Simulation summary

Ba8AgBi5(100) (space group I-4), half a layer of AgBi termination above 2 Ba, from the bulk band edges | HSE | ionization potential (IP): 3.53 eV